First-principles data

According to r2SCAN+rVV10, an O atom (in C5H7O2; bonded to C, and to Hf of the surface; accepting an H bond from O; one of 2 alike) of reacted acetylacetone (enol) (split into C5H7O2 (on Hf) and H (on O)) on hydroxyl-covered monoclinic HfO2(-111) with OH densities of 2.3 nm⁻² (terminal) and 2.3 nm⁻² (bridging) (0.76 nm⁻² coverage) (remark: other products may be lower) has a bond length O-C of 1.28 Å, a bond length O-Hf (to the surface) of 2.23 Å, a hydrogen-bond length from H to its acceptor (accepted from O) of 1.72 Å and a height above the adsorbate-free surface's top heavy atom of 0.4 Å.

According to r2SCAN+rVV10, an O atom (bonded to C, and to 2 Ru of the surface) of intact adsorbed HCHO on Ru(0001)-(2×2) with 0.25 ML of O in hcp sites (0.99 nm⁻² coverage) has a bond length O-C of 1.41 Å, a shortest bond length O-Ru (to the surface) of 2.10 Å, a longest bond length O-Ru (to the surface) of 2.11 Å and a height above the adsorbate-free surface's top heavy atom of 0.6 Å.

At the r2SCAN+rVV10 level, an O atom (in C9H17N2O3Zr; bonded to C and O; accepting an H bond from O) of the adsorbed product of the step O-Zr(C5H5)(NMe2)2* + O3 → O-Zr(C5H5)(NMe2)(NMeCH2-OOOH)* (earlier: ZrCp(NMe2)3 binds at O-H and loses NMe2 as HNMe2) on α-cristobalite SiO2(101) surface with 4.9 single silanol groups per nm² (0.61 nm⁻² coverage) (remark: the product may have lower forms) shows a bond length O-C of 1.45 Å, a bond length O-O of 1.47 Å, a hydrogen-bond length from H to its acceptor (accepted from O) of 1.78 Å and a height above the adsorbate-free surface's top heavy atom of 1.9 Å.

At the r2SCAN+rVV10 level, an O atom (in CO2; bonded to C, and to Si of the surface) of reacted CO2 (inserted into a surface Si-Si bond) on hydrogen-passivated Si(100)-2×1 surface with a single H on every dimer atom (0.85 nm⁻² coverage) (remark: other products may be lower) shows a bond length O-C of 1.36 Å, a bond length O-Si (to the surface) of 1.67 Å and a height above the adsorbate-free surface's top heavy atom of 1.3 Å.

At the r2SCAN+rVV10 level, an O atom (in C8H10O2Ru; bonded to C, and to 2 Mo of the surface) of reacted tricarbonyl(2,3-dimethylbutadiene)ruthenium (split into C8H10O2Ru (on Mo) and CO (on Mo)) on bare (110)-oriented molybdenum surface (0.89 nm⁻² coverage) (remark: other products may be lower) shows a bond length O-C of 1.35 Å, a shortest bond length O-Mo (to the surface) of 2.12 Å, a longest bond length O-Mo (to the surface) of 2.39 Å and a height above the adsorbate-free surface's top heavy atom of 1.8 Å.